Simulation summary

When PdGeTe [Pca21] is calculated with DFT-r2SCAN, the ε2^inter(3 eV) is 23 and the ε2^inter(5 eV) is 6.8.

When V4MoIr5 [P4/mmm] is calculated with DFT-r2SCAN, the ε2^inter(3 eV) is 28 and the ε2^inter(5 eV) is 12.

We ran DFT-r2SCAN on cubic Laves phase LaMg2 and found that its ε2^inter(3 eV) is 8.0 and its ε2^inter(5 eV) is 9.3.

We ran DFT-r2SCAN on LaYAl6 [R3m] and found that its ε2^inter(3 eV) is 16 and its ε2^inter(5 eV) is 8.4.

We ran DFT-r2SCAN on Ti2PSe [R3m] and found that its ε2^inter(0.5 eV) is 51, its ε2^inter(0.75 eV) is 36, its ε2^inter(1 eV) is 26, its ε2^inter(1.25 eV) is 21, its ε2^inter(1.5 eV) is 19 and its ε2^inter(2 eV) is 12.

We ran DFT-r2SCAN on TaPtGe [Pnma] and found that its ε2^inter(3 eV) is 16 and its ε2^inter(5 eV) is 12.

When Sr2Pd4InSi3 [P-4m2] is calculated with DFT-r2SCAN, the ε2^inter(3 eV) is 4.0 and the ε2^inter(5 eV) is 5.5.

We ran DFT-r2SCAN on Pd8AlBi2 [C2/m] and found that its ε2^inter(3 eV) is 11 and its ε2^inter(5 eV) is 6.3.

When Ni4Be3Si [R-3m] is calculated with DFT-r2SCAN, the ε2^inter(0.5 eV) is 72, the ε2^inter(0.75 eV) is 29, the ε2^inter(1 eV) is 15, the ε2^inter(1.25 eV) is 12, the ε2^inter(1.5 eV) is 10 and the ε2^inter(2 eV) is 11.

We ran DFT-r2SCAN on YRh2B2C [I4/mmm] and found that its ε2^inter(0.5 eV) is 21, its ε2^inter(0.75 eV) is 24, its ε2^inter(1 eV) is 26, its ε2^inter(1.25 eV) is 22, its ε2^inter(1.5 eV) is 19 and its ε2^inter(2 eV) is 18.

When CaSn2Sb2 [R-3m] is calculated with r²SCAN+rVV10, the ε2^inter(0.5 eV) is 6.2, the ε2^inter(0.75 eV) is 12, the ε2^inter(1 eV) is 14, the ε2^inter(1.25 eV) is 14, the ε2^inter(1.5 eV) is 18 and the ε2^inter(2 eV) is 25.

When La2AuZn [Pmma] is calculated with DFT-r2SCAN, the ε2^inter(0.5 eV) is 76, the ε2^inter(0.75 eV) is 40, the ε2^inter(1 eV) is 28, the ε2^inter(1.25 eV) is 26, the ε2^inter(1.5 eV) is 21 and the ε2^inter(2 eV) is 20.